AuTlAsCl [P3m1, #156] by LDA (remark: doubtful) -> ⟨v_F⟩ 3.099 10⁵ m/s
B11 TiCu by PBE (remark: doubtful) -> ⟨v_F⟩ 3.804 10⁵ m/s